Calculated properties

## CaTe3 (space group Cmcm)
r2SCAN+rVV10 results
enthalpy of formation: -0.80 eV per atom